* hexagonal Al1 N1 Ti2 in #194, W diffusion via vacancies, replacing aluminum, with an aluminum-site vacancy as its partner: optB86b-vdW on r²SCAN geometries (remark: the same calculation in r2SCAN missed its lab check; diffusion in real samples may be far faster) activation energy of diffusion with equilibrium vacancies (against bulk Al) 4.11 eV
* cubic ruthenium aluminide (RuAl) in #221, Sn diffusion via vacancies, Ru sublattice, paired with V_Ru, rich limits at the elemental references or the onset of spontaneous vacancy formation, other compounds not considered: DFT (r2SCAN) (remark: this method missed its lab check; may not be converged with the cell's size; an upper bound; diffusion in real samples may be far faster) activation energy of diffusion with equilibrium vacancies (Ru-rich) 3.96 eV, activation energy of diffusion with equilibrium vacancies (Al-rich) 2.54 eV